DFT results

Formula	Symmetry	Functional	Result
anti-Ruddlesden–Popper As$_{2}$Ba$_{4}$O	-	DFT-r2SCAN	density ρ 5.14 g/cm³; E$_{hull}$ (compound itself excluded from the hull) -18 meV per atom; cohesive energy (E$_{coh}$) 4.16 eV per atom
orthorhombic CNb$_{3}$	Pmmn, no. 59	DFT-r2SCAN	density ρ 7.89 g/cm³; E$_{hull}$ (compound itself excluded from the hull) 81 meV per atom; cohesive energy (E$_{coh}$) 7.09 eV per atom; D(E$_{F}$) 0.46 per eV per atom